Q: What does HISS give for F_O in amorphous In-Ga-Zn-O (In:Ga:Zn = 3:2:1) (at an O site originally bonded to Ga at 1.85 Å, Ga at 1.97 Å, In at 2.25 Å, In at 2.63 Å, Fermi level at the conduction band minimum, against ½F2 and ½O2) (remark: a learned potential made the glass; not checked against measurements; one site in one model)?
A: The E^f (q = +1) is -0.20 eV and the E^f (q = -1) is 0.55 eV.

Task: estimate the r2SCAN result for a single water molecule incorporated molecularly or as two hydroxyl groups in amorphous indium gallium zinc oxide (In:Ga:Zn = 5:1:6) (at a site beside a void where it rests at charge 0 as a whole molecule, with O bonded to Zn at 2.05 Å, Zn at 2.29 Å, Fermi level at the conduction band minimum, against water vapour) (remark: a learned potential made the glass; not checked against measurements, and a related check on crystals missed; without dispersion; one site in one model).
Answer: E^f (q = 0) -1.38 eV

Q: What does r2SCAN+rVV10//rev-vdW-DF2 give for WI2(ads) on W(110) (remark: the same calculation in rev-vdW-DF2 missed its lab check; a bond is so stretched that an adsorbate may be little more than its pieces; some starts fell apart, so it may be short-lived)?
A: The reaction energy of formation from solid tungsten, gaseous HI and gaseous H2 is -3.81 eV.

Q: What does HSE06 give for O-vacancy defect near the interface of an amorphous SiO2 film on amorphous InGaZnO4 (model #2) (4.2 Å into the amorphous InGaZnO4 from interface 1, at a site bonded to 3 Ga, Fermi level at the VBM of amorphous InGaZnO4, against O2 molecules) (remark: one site in one model; not checked against measurements)?
A: The defect formation energy E_f for q = +1 is 2.29 eV and the defect formation energy E_f for q = 0 is 4.47 eV.

Task: estimate the r2SCAN+rVV10//rev-vdW-DF2 result for Mo(CH2CHCH2)Cp(CO) adsorbed on Mo(111) (remark: the same calculation in rev-vdW-DF2 missed its lab check).
Answer: formation energy referenced to solid Mo and gas-phase CH4, H2O and H2 7.18 eV

Task: estimate the optB88-vdW//rev-vdW-DF2 result for Al(C2H5)3Cl adsorbed on Al/Ni-terminated NiAl(110) (remark: the same calculation in rev-vdW-DF2 missed its lab check).
Answer: formation energy referenced to solid Al and gas-phase CH4, HCl and H2 1.90 eV

Q: What does rev-vdW-DF2 give for atomic N adsorbed on Rh(111) precovered with 6.0 N per nm² (1.01 nm² cell) (remark: this method missed its lab check on clean surfaces; the layer rearranges into a lower form than its reference)?
A: The E_f (vs. NH3(g), H2(g)) is 1.15 eV and the E_ads − E_ads(clean surface), positive if weaker is 0.80 eV.

Task: estimate the r2SCAN result for a vacancy of Ta in amorphous Ni50Ta50 (mean over sites) (remark: not checked against measurements; a learned potential made the glass; only 2 sites gave a value; sites were chosen for an easy hop of the host's atom).
Answer: ΔEf relative to bulk tantalum 2.25 eV